DFT results

compound & space group & system & theory & remark & result \\
\hline
rhodium aluminide & Pm-3m & Al-site F (FAl) & PBEsol + defect scattering theory & not checked against measurements; may not be converged with the cell's size & residual resistivity per atomic percent in the dilute limit 10.1 μΩ cm per at.% \\
CuAl & C2/m & Ti on Cu's site, the 4i Cu site whose nearest neighbor is Al at 2.38 Å, cell with β = 125° & RPBE + defect scattering theory & not checked against measurements & average residual resistivity per at.% over crystal directions, dilute limit 34.9 μΩ cm per at.% \\